First-principles data

(110) A15 Ta surface
functional: r2SCAN+rVV10
surface energy: 3.0 J/m2
lab value: Ta (Im-3m): mean surface energy 2.5 J/m² (at the melting point)

(111) CaSn surface (#63)
functional: PBEsol
surface energy: 0.6 J/m2

(0001) C4Ga2Sb3Ti8 surface (#160)
functional: r2SCAN
surface energy: 0.0 J/m2

Ta10Ge6Si (P-31m), (11-22) surface
functional: r2SCAN
surface energy: 1.9 J/m2

(001) BiInSn2 surface (#59)
functional: r2SCAN+rVV10
surface energy: 0.5 J/m2

(111) FeMnSiTa surface (#216), no spin
functional: r2SCAN
remark: may be polar
surface energy: 3.5 J/m2

(311) HgLaPt4 surface (#216)
functional: r2SCAN
surface energy: 1.5 J/m2

(010) ordered BeTe0.5Se0.5 surface (#26)
functional: r2SCAN+rVV10
surface energy: 0.6 J/m2

(11-20) Be27PoS26 surface (#160)
functional: r2SCAN
surface energy: 0.6 J/m2

(311) BaNaO6ScW surface (#216)
functional: r2SCAN
remark: perhaps lowered by a distortion
surface energy: 1.3 J/m2

(100) beta′-MoO3 surface
functional: r2SCAN
remark: perhaps lowered by a distortion
surface energy: 0.5 J/m2

(10-11) Ru7TaTi6 surface (#148)
functional: r2SCAN
surface energy: 2.9 J/m2

(10-14) In7Lu27N35Zr surface (#146)
functional: r2SCAN
surface energy: 1.9 J/m2

(110) BaH12Ir2Nd2Te surface (#11)
functional: r2SCAN
surface energy: 0.3 J/m2

TiBeGa (P63/mmc), (10-13) surface
functional: r2SCAN
surface energy: 2.1 J/m2

(0001) CY2 surface (#164)
functional: r2SCAN
surface energy: 0.8 J/m2

(1-10) Be8BiGe8P15 surface (#1)
functional: r2SCAN
surface energy: 1.0 J/m2

(101) GeSeTi2 surface (#51)
functional: r2SCAN+rVV10
surface energy: 1.5 J/m2

Cs2AgVS4 (Fddd), (011) surface
functional: r2SCAN+rVV10
surface energy: 0.1 J/m2

chalcocyanite (CuO4S), (011) surface
functional: r2SCAN+U+rVV10
surface energy: 0.6 J/m2

(101) PdSiTi surface (#62)
functional: r2SCAN
surface energy: 2.3 J/m2

(11-2) Ni6RhZr2 surface (#12)
functional: r2SCAN
surface energy: 2.4 J/m2

(010) Au3OsPd8Sn12 surface (#10)
functional: r2SCAN
surface energy: 0.9 J/m2

UTaC2 (Pnma), (110) surface
functional: r2SCAN
surface energy: 2.5 J/m2